Computed values

Formula & Symmetry & System & Theory & Remark & Result \\
\hline
CrC & No. 141 & at the lattice parameters of CrB & PBEsol+DMFT & doubtful: a control may not isolate what it is meant to, or may not be quite as described & largest lasting moment of a d shell in the paramagnet 0.400 μB; largest instantaneous moment of a d shell 1.903 μB; mass enhancement of the quasiparticles 1.369 \\
AlB4N5 & I-4m2 & -1.5% biaxial strain in the (100) plane & PET-MAD-S 1.6+D3(BJ) (machine-learned potential) & - & energy relative to the unstrained cell 8.359 meV/atom; mean in-plane stress, positive in tension -13.78 GPa \\
CaTl$_2$Bi$_2$ & No. 139 & - & DFT (LDA) & - & density of states within about 0.2 eV of the Fermi level 0.509 states/eV per atom \\
KIrTe$_2$ & No. 164 & - & DFT-PBEsol & doubtful & mean electronic relative permittivity 12.72; long-wavelength refractive index (mean over directions) 3.566 \\